IrVNbTi (space group F-43m, No. 216), (110) slab, 13.1 Å thick film / r2SCAN / DOS within ~0.2 eV of EF 0.804 states/eV per atom
GdB2, (11-20) slab, thickness of about 8 Å, with substitution of the outermost Gd by Sc / PBEsol / DOS within ~0.2 eV of EF 0.442 states/eV per atom / spin polarization near the Fermi level -26.20 % / largest local spin magnetic moment μ_spin 6.992 μ_B
NiCo2Ti2Si4 (space group P-3m1, No. 164) / LDA / DOS within ~0.2 eV of EF 0.511 states/eV per atom
ZrTa2Fe3 (space group P4/mmm), (101) surface, 11.6 Å film / mTASK / DOS within ~0.2 eV of EF 0.608 states/eV per atom / spin polarization near the Fermi level -9.58 % / largest local spin magnetic moment μ_spin 3.173 μ_B
W2La3N6 (space group I4/mmm, No. 139), (101) slab, 7.8 Å thick film / r2SCAN+SOC / DOS within ~0.2 eV of EF 0.263 states/eV per atom
NbRuAu (space group Cmcm), (100) surface, 6.1 Å film / PBEsol / DOS within ~0.2 eV of EF 0.917 states/eV per atom
Cr (space group Pm-3n, No. 223), (001) slab, 6.2 Å thick film / LDA / DOS within ~0.2 eV of EF 1.227 states/eV per atom
Ga3Ag3Ca (space group P2_1/m, No. 11), (010) slab, 8.7 Å thick film / r2SCAN / DOS within ~0.2 eV of EF 0.405 states/eV per atom
Ga3Y (space group Pm-3m, No. 221), (111) slab, 9.7 Å thick film / LDA / DOS within ~0.2 eV of EF 0.427 states/eV per atom
Pt2Te (space group P6_3/mmc, No. 194) / PBEsol / DOS within ~0.2 eV of EF 0.468 states/eV per atom
ScAsTe (space group P4/nmm), (100) surface, 9.7 Å film / HSE06 / DOS within ~0.2 eV of EF 0.405 states/eV per atom
InCuAuPt (space group I-4m2, No. 119) / r2SCAN+SOC / DOS within ~0.2 eV of EF 0.279 states/eV per atom / average band velocity magnitude at EF 9.840 10⁵ m/s
Pt4BaB4 (space group I4/m, No. 87), (001) slab, 3.5 Å thick film / r2SCAN / DOS within ~0.2 eV of EF 0.281 states/eV per atom
Zn2PdTa (space group P4/mmm, No. 123), (110) slab, 6.1 Å thick film / r2SCAN+SOC (remark: doubtful: the k-mesh, or the interpolation on it, may be too coarse) / DOS within ~0.2 eV of EF 0.737 states/eV per atom
NiLaSb (space group P6_3/mmc, No. 194) / WC / DOS within ~0.2 eV of EF 0.532 states/eV per atom
GaAuCa (space group Imm2, No. 44), (100) slab, 4.5 Å thick film / r2SCAN / DOS within ~0.2 eV of EF 0.527 states/eV per atom